Calculated properties

With HSE03, we obtain for monoclinic In₂GaAlSb₃As (Cm) (remark: doubtful: it includes the strain energy of another functional's geometry) an energy of mixing from In2GaAlSb4 and In2GaAlAs4 in the Cm structure of 3.622 meV/atom.